First-principles data

With HSE, we obtain for zircon-type ytterbium arsenate (uniaxial strain ∥ [001]: +3%, transverse dimensions constant) (remark: 4f levels left out) a calculated minimum direct band gap of 5.706 eV, an energy relative to the unstrained structure of 11.07 meV/atom and a stress along the uniaxial loading direction (positive for tension) of 9.385 GPa.
Calculations on Li₂KICl₂ (space group I-42m) (in the Li₂TlICl₂ lattice) with DFT-LDA yield a calculated minimum direct band gap of 4.386 eV.
With r²SCANh, we obtain for Cd2Hg3Se2TeS2 (space group Pm) (at 1.5 GPa) (remark: doubtful) a calculated minimum direct band gap of 0.298 eV.
Calculations on SnZnSe₂ (space group P3m1) (pressure: 4 GPa) with HSE06+D3(BJ) yield a calculated minimum direct band gap of 0.775 eV.
Calculations on Ca₂Ti₂SnO₈ (space group C2/m) (uniaxial strain ∥ [001]: -3%) with HSE yield a calculated minimum direct band gap of 4.898 eV, an energy relative to the unstrained structure of 7.386 meV/atom and a stress along the uniaxial loading direction (positive for tension) of -5.999 GPa.
With vdW-DF-cx, we obtain for KTlI₂ (space group R-3m) (pressure: 8 GPa) a calculated minimum direct band gap of 3.300 eV.
With DD-RSH-CAM, we obtain for CBr2Se4 (space group Pna21) (at 1.5 GPa) a calculated minimum direct band gap of 2.353 eV.
With HSE06+D3, we obtain for CrO2Cl2 (space group P21) a calculated minimum direct band gap of 3.708 eV.